| compound | system | theory | remark | interlayer spacing between layers 1 and 2 from the bottom (nearest atomic planes) [Å] | interlayer spacing between layers 2 and 3 from the bottom (nearest atomic planes) [Å] | interlayer spacing between layers 3 and 4 from the bottom (nearest atomic planes) [Å] | interlayer spacing between layers 4 and 5 from the bottom (nearest atomic planes) [Å] |
|---|---|---|---|---|---|---|---|
| 5-layer stack of BN in Ab Bc Cb Ac Cb stacking | stacking sequence read from the bottom up, capital letters denote anions | DFT (LDA) | not checked against measurements | 3.228 | 3.260 | 3.229 | 3.224 |